Calculated properties

PBE+D3(BJ) run on rhombohedral MgSiN2 (11-20) in R3m, film thickness 4.6 Å finished: electron affinity = 3.77 eV